First-principles data

DFT (LDA) predicts that BeSiTe4Tl2 in I-42m, no. 121 has a directional harmonic mean hole mass ⟨1/m_h*⟩⁻¹ of 0.509 m_0.